Calculated properties

We ran r2SCAN meta-GGA on vanadium manganese osmium germanide (VMnOsGe) (space group F-43m, cubic) and found that its E_f is -0.16 eV atom⁻¹. We ran r2SCAN meta-GGA on intermetallic PdAu3Sn6 (space group P3m1, trigonal) and found that its E_f is -0.17 eV atom⁻¹. We ran DFT (PBE) on gadolinium cobalt silicide (GdCoSi2) (space group Cmcm, orthorhombic) and found that its E_f is -0.78 eV atom⁻¹. When Ba5Lu2Hf5O18 (space group P21) is calculated with HSE06 hybrid DFT, the E_f is -3.45 eV atom⁻¹. We ran DFT (PBE) on cesium potassium chloride (Cs2KCl) (space group R-3m, rhombohedral) and found that its E_f is -0.96 eV atom⁻¹. When vacancy-ordered double perovskite Cs2TiCl6 is calculated with r2SCAN meta-GGA, the E_f is -2.16 eV atom⁻¹. In experiments on Cs2TiCl6 (Fm-3m), the formation enthalpy is -1797 kJ/mol, or -2.069 eV/atom. When CuFe2Ge2N5 (space group C2, monoclinic) is calculated with r2SCAN meta-GGA, the E_f is -0.08 eV atom⁻¹. When Ba2SrI6 (space group P-62m) is calculated with vdW-DF-cx, the E_f is -1.83 eV atom⁻¹. When (HNO3)2(Cl2) (space group P21/c, monoclinic) is calculated with r2SCAN+D4, the E_f is -0.40 eV atom⁻¹. We ran HSE06+D3 on β-TiCl3 (space group P63/mcm, hexagonal) and found that its E_f is -1.90 eV atom⁻¹. In experiments on TiCl3 (α, R-3), the formation enthalpy is -721.3 kJ/mol (298 K). When NaCuSiF6 (space group P-31c, trigonal) is calculated with r2SCAN meta-GGA, the E_f is -2.83 eV atom⁻¹. We ran r2SCAN meta-GGA on lithium molybdenum oxide (Li2MoO4) (space group C2/c, monoclinic) and found that its E_f is -2.28 eV atom⁻¹. Experimentally, Li2MoO4 (hexagonal, R-3) has a formation enthalpy of -1521 kJ/mol. When copper iron gold telluride (CuFe2AuTe4) (space group I-42m, tetragonal) is calculated with r2SCAN meta-GGA, the E_f is -0.12 eV atom⁻¹. When mercury tin selenide (Hg2SnSe4) (space group Pmn21, orthorhombic) is calculated with r2SCAN+rVV10, the E_f is -0.31 eV atom⁻¹. We ran r2SCAN meta-GGA on intermetallic La2Pd6Cu11 (space group R-3m, rhombohedral) and found that its E_f is -0.34 eV atom⁻¹. When Sr4MnO5 (space group P3m1) is calculated with r2SCAN+U, the E_f is -2.76 eV atom⁻¹.